{"compound": "3C-carborundum", "space_group": "F-43m", "system": "iron replacing silicon (Fe_Si), 3C polytype, charge +1, spin 1/2, about D2d symmetry, nucleus: Si with 4 C at 1.88 to 1.91 Å, 3.1 Å from the atom with the most spin, mean of 8 alike", "method": "DD-PBE0 on HSE06 geometries", "remark": "the ground state is unsure; may be spin-contaminated", "spin density integrated over the atom's Voronoi cell [electrons]": 0.002}
{"compound": "hafnium(IV) silicate (HfSiO4)", "space_group": "I4_1/amd", "system": "fluorine replacing oxygen paired with a vacancy on the oxygen sublattice (F_O–V_O), charge -2, spin 1/2, about Cs symmetry, nucleus: Si with 2 O at 1.75 Å and 1 Hf at 2.51 Å, 2.51 Å from the atom with the most spin", "method": "HSE06 hybrid DFT", "spin density integrated over the atom's Voronoi cell [electrons]": 0.235, "spin-up minus spin-down s occupation in the atom's PAW sphere [electrons]": -0.007, "atomic p spin population ρ_p (PAW sphere) [electrons]": 0.044, "atomic d spin population ρ_d (PAW sphere) [electrons]": 0.020}
{"compound": "zinc-blende gallium monoarsenide", "system": "titanium replacing gallium (Ti_Ga), charge 0, spin 1/2, about D2d symmetry, nucleus: Ti with 4 As at 2.51 to 2.52 Å, part of the defect and with the most spin", "method": "HSE06 hybrid DFT", "spin density integrated over the atom's Voronoi cell [electrons]": 1.000, "spin-up minus spin-down s occupation in the atom's PAW sphere [electrons]": 0.010, "atomic p spin population ρ_p (PAW sphere) [electrons]": 0.005, "atomic d spin population ρ_d (PAW sphere) [electrons]": 0.860}
{"compound": "ZrSiO4", "space_group": "I41/amd", "system": "F on O's site next to a vacancy of Zr, charge 0, spin 1/2, about C1 symmetry, nucleus: O with 1 Si at 1.61 Å and 2 Zr at 2.15 to 2.28 Å, 2.72 Å from the atom with the most spin", "method": "r²SCAN on HSE06 geometries", "remark": "this charge is never the stable one", "spin density integrated over the atom's Voronoi cell [electrons]": 0.036}
{"compound": "HfZrO4", "space_group": "Pc", "system": "N on O's site next to Si on Hf's site, polar orthorhombic phase, Hf and Zr in alternate (001) planes, charge +2, spin 1/2, on the O site with 2 Hf and 2 Zr at a mean 2.19 Å, about C1 symmetry, nucleus: Hf with 7 O at 2.09 to 2.24 Å, 3.5 Å from the atom with the most spin", "method": "HSE06 hybrid DFT", "spin density integrated over the atom's Voronoi cell [electrons]": 0.002, "atomic d spin population ρ_d (PAW sphere) [electrons]": 0.001}
{"compound": "HfO2", "space_group": "Pca21", "system": "Si on Hf's site next to Zr on Hf's site, charge +1, spin 1/2, about C1 symmetry, nucleus: Hf with 7 O at 2.10 to 2.24 Å, 3.62 Å from the atom with the most spin", "method": "HSE06 hybrid DFT", "remark": "the electron may be partly the host's own", "spin density integrated over the atom's Voronoi cell [electrons]": -0.001, "atomic d spin population ρ_d (PAW sphere) [electrons]": -0.001}
{"compound": "cubic yttrium sesquioxide", "system": "copper replacing yttrium (Cu_Y), charge +1, spin 1/2, on the Y site with 6 O at a mean 2.28 Å, about C1 symmetry, nucleus: Cu with 4 O at 1.86 to 1.91 Å, part of the defect, 3.23 Å from the atom with the most spin", "method": "DD-PBE0 on HSE06 geometries", "spin density integrated over the atom's Voronoi cell [electrons]": -0.004}
{"compound": "Si2N2O", "space_group": "Cmc21", "system": "Al on Si's site next to B on Si's site, charge 0, spin 1, about C1 symmetry, nucleus: Si with 1 O at 1.62 Å and 3 N at 1.66 to 1.82 Å, 3.23 Å from the atom with the most spin", "method": "PBEsol on HSE06 geometries", "spin density integrated over the atom's Voronoi cell [electrons]": -0.005}